At the HSE06 on r2SCAN geometries level, an O atom (bonded to 1 Ga and 2 Zn; 3.80 Å from the defect) at interstitial H (charge -1; as H on metal; nearest metals Ga at 1.6 Å, In at 2.3 Å, Zn at 2.7 Å, Ga at 3.0 Å and Ga at 3.0 Å) in amorphous InGaZnO4 of low density (4.75 g/cm³) (remark: such values missed their lab check; a learned potential made the glass; usually not the lowest form at this charge; includes a lasting rearrangement of the glass) shows a quadrupole coupling C_Q of ¹⁷O of 5.57 MHz.